Calculated properties

At the HSE06 + SOC level, free holes in Al5 Mo1 (space group P6322, hexagonal) shows a thermopower at 900 K for a doping level of 1e+21 cm⁻³ of 3 uV/K.

At the r2SCAN level, Ag1 Bi1 In4 S8 (space group R3m, rhombohedral) shows a one-dimensional rms displacement of Ag atoms at 0 K of 0.050 Å, a one-dimensional rms displacement of Bi atoms at 0 K of 0.037 Å, a one-dimensional rms displacement of In atoms at 0 K of 0.043 Å and a one-dimensional rms displacement of S atoms at 0 K of 0.053 Å.

According to r2SCAN, Pt1 Ru1 Ta2 (space group C2/m, monoclinic) has an electric field gradient asymmetry η at the ruthenium nucleus of 0.20.

According to r²SCAN+rVV10, F3 H2 Hg1 (space group P21/m, monoclinic) has an electric field gradient (EFG) V_zz at mercury nuclei of -26.6 ×10²¹ V/m², an electric field gradient asymmetry η at the mercury nucleus of 0.68, a Hg NQCC (absolute value) of 249 MHz and a highest Hg NQR frequency of 134 MHz.

At the r²SCAN and r²SCAN+rVV10 level, InAlS3 (space group Cmc21) (remark: signs depend on the cell's orientation) shows a bare electronic contribution to r33 of -0.32 pm/V.

At the r²SCAN + SOC level, Co1 Ir2 Mo1 (space group Amm2, orthorhombic) shows a m_orb(Co) for M ∥ b of 0.041 μB.

At the GW (G0W0@r²SCAN) level, Ag1 In1 S1 Se1 (space group I212121, orthorhombic) shows a calculated band gap E_g of 1.44 eV.

At the r²SCAN+rVV10 with HSE06 band edges level, tetragonal BaTiO3 (210)/chalcopyrite CuAlTe2 (110) shows a VBM of the film relative to the substrate of -2.46 eV and a CBM of the film relative to the substrate of -1.29 eV.

According to r²SCAN + SOC, LaCoNi (space group P-6m2) has a La orbital moment for magnetization along [120] of -0.007 μB and a local orbital moment on La for spin quantisation along the a axis of 0.004 μB.

According to r2SCAN, LaZrFe10 (space group Pmmm) has a d ln M/d ln V of 0.73 and a bulk modulus under hydrostatic loading of 122 GPa.

According to r²SCAN + SOC, Ni2PtZn (space group I-4m2) has a magnetocrystalline anisotropy K of 0.79 MJ/m³, a magnetocrystalline anisotropy (MCA) of 0.12 meV per magnetic atom, a μ₀H_a of 5.6 T, a magnetic hardness parameter of 2.79 and an upper limit of the energy product of 25 kJ/m³.

At the r2SCAN level, Si4 Ti3 Y2 (space group P21/c, monoclinic) shows a quadratic spin-wave dispersion coefficient of 315 meV Å² and an exchange stiffness constant A_ex of 1.1 pJ/m.

At the r2SCAN level, Ir-193 Mossbauer data on Ir1 La8 Rh5 (space group I-4, tetragonal) shows an Ir quadrupole splitting of -4.61 mm/s, an electric field gradient (EFG) V_zz at iridium nuclei of -29.9 ×10²¹ V/m² and an electric field gradient asymmetry η at the iridium nucleus of 0.00.

According to r²SCAN with HSE06 band edges, the F_O defect in tetragonal lanthanum oxyfluoride (in the growth that favours it most) (remark: further charges may be stable) has a formation energy with the Fermi level at midgap of -1.50 eV.

At the r²SCAN+rVV10 level, Cs2HgSn3S8 (space group P212121) shows an electric field gradient (EFG) V_zz at mercury nuclei of 7.14 ×10²¹ V/m², an electric field gradient asymmetry η at the mercury nucleus of 0.20, a Hg NQCC (absolute value) of 66.9 MHz and a highest Hg NQR frequency of 33.6 MHz.

According to r²SCAN with HSE06 band edges, Cr on Ti's site in SrTiN2 (space group P4/nmm) (remark: further charges may be stable) has a (2+/+) charge transition level above the VBM of 0.36 eV and a (+/0) charge transition level below the CBM of 0.26 eV.

According to GW (G0W0@r²SCAN), Cu2 Mg1 O4 (space group I41/a, tetragonal) has a calculated band gap E_g of 1.60 eV.

According to r2SCAN, Al3 Ir1 Ni2 Zr3 (space group P-62m, hexagonal) has an electric field gradient (EFG) V_zz at iridium nuclei of 15.2 ×10²¹ V/m², an electric field gradient asymmetry η at the iridium nucleus of 0.00, an Ir NQCC (absolute value) of 300 MHz and a highest Ir NQR frequency of 150 MHz.

According to HSE06 + SOC, Fe1 Ni1 Sb2 Ti2 (space group R3m, rhombohedral) has a S_undoped(900 K) of 248 uV/K.

According to r²SCAN + SOC, FeNi2Pt (space group P4/mmm) has an orbital moment of Fe for c-axis magnetisation of 0.075 μB, an orbital moment of Ni for c-axis magnetisation of 0.052 μB, an orbital moment of Pt for c-axis magnetisation of 0.089 μB, a local orbital moment on Fe for spin quantisation along the a axis of 0.065 μB, a local orbital moment on Ni for spin quantisation along the a axis of 0.034 μB and a local orbital moment on Pt for spin quantisation along the a axis of 0.099 μB.

According to r²SCAN + SOC, Co1 Fe2 N1 Zn1 (space group P4/mmm, tetragonal) has a local orbital moment on Zn for spin quantisation along the a axis of -0.002 μB.

At the r²SCAN + SOC level, Cu2 Ga1 Mn1 S4 (space group I-42m, tetragonal) shows a magnetocrystalline anisotropy K of -0.22 MJ/m³ and a magnetocrystalline anisotropy (MCA) of -0.21 meV per magnetic atom.

According to DD-RSH-CAM, the H_i defect in P1 Rh1 Se1 (space group P213, cubic) has a (+/-) charge transition level above the VBM of 1.03 eV and a (+/-) charge transition level below the CBM of 0.63 eV.

At the r²SCAN with HSE06 band edges level, the Al_Ge defect in Ge1 O14 Ti3 Y4 (space group R-3m, rhombohedral) (in the growth that favours it most) shows a formation energy at the VBM for charge state -1 of 2.55 eV.